Simulation summary

We ran HSE06 ΔSCF on r2SCAN+rVV10 geometries on an Al atom (in C6H19AlN3; bonded to 3 N, and to O of the surface) of reacted Al(NMe2)3 (turned into C6H19AlN3 (with H from the slab, on O)) on OH-terminated α-cristobalite SiO2(101) bearing 4.9 single Si–OH groups per square nanometer (surface concentration Γ = 0.61 nm⁻²) (remark: not checked against measurements; other products may be lower) and found that its core-level Al 2p3/2 binding-energy shift (relative to Al bonded to 3 N in gaseous Al(NMe2)3) is 0.33 eV.
We ran PBEsol ΔSCF on r2SCAN+rVV10 geometries on a surface Al atom (bonded to 6 Ni and 2 Al, and to N of the adsorbate; 0.2 Å above the adsorbate-free surface's top heavy atom; one of 2 alike) beside intact adsorbed SiH(NMe2)3 on bare NiAl(110) (coverage 1.08 per nm²) (remark: its lab check passed, but had no case like this; at best metastable, as a reacted form is lower) and found that its EB(Al 2p3/2) − EB(substrate Al 2p3/2) is 0.27 eV.
We ran PBEsol ΔSCF on r2SCAN+rVV10 geometries on a surface Al atom (bonded to 3 O, and to Cl of the adsorbate; 0.4 Å above the adsorbate-free surface's top heavy atom; one of 3 alike) beside the adsorbed product of the step MoCl5 → MoCl4* + Cl* on bare α-Al2O3(0001) (coverage 0.73 per nm²) (remark: its lab check passed, but had no case like this; the product may have lower forms) and found that its EB(Al 2p3/2) − EB(substrate Al 2p3/2) is 0.35 eV.
When an Al atom (in AlCl2; bonded to 2 Cl, and to 2 F of the surface) of reacted AlCl3 (split into AlCl2 (on Al and F) and Cl (on Al)) on (0001) surface of AlN with three fluorine atoms for every four outermost aluminum atoms (surface concentration Γ = 1.00 nm⁻²) is calculated with r2SCAN ΔSCF on r2SCAN+rVV10 geometries (remark: not checked against measurements; the slab has an unscreened polarization field; other products may be lower), the Al 2p3/2 CLS relative to Al coordinated to 3 Cl in an isolated AlCl3 molecule is -0.06 eV, the initial-state contribution to the Al 2p3/2 core-level shift relative to Al bonded to 3 Cl in gas-phase AlCl3 is 0.80 eV and the core-hole screening part of the Al 2p3/2 CLS relative to Al coordinated to 3 Cl in an isolated AlCl3 molecule is -0.86 eV.